{"compound": "Sc4Co3", "space_group": "R-3m, No. 166", "method": "AM05", "remark": "doubtful: it includes the strain energy of another functional's geometry", "E_f [eV/atom]": -0.24}
{"compound": "TaNb3As4", "space_group": "Cm, No. 8", "method": "HSE", "calculated bandgap [eV]": 0.00}